Calculated properties

ZrIrZnIn (space group F$\bar{4}$3m, No. 216), +1% axial strain in the [110] direction
functional: r²SCAN
lowest zone-center optical phonon frequency (negative if imaginary): 96.41 cm-1